DFT results

crystal	case	theory	remark	min. Al-H bond distance [Å]	longest Al–H bond length [Å]	length of the Al–N bond [Å]	shortest Al–Cu bond length to the surface [Å]	length of the longest bond from aluminum to surface copper [Å]	height relative to the topmost heavy atom of the surface before adsorption [Å]
pristine Cu(111)	Al atom (bonded to 3 H and N, and to 3 Cu of the surface) of intact adsorbed AlH3(NEtMe2), θ = 1.14 nm⁻²	r²SCAN+rVV10	at best metastable, as a reacted form is lower	1.59	1.78	2.07	2.46	2.76	2.1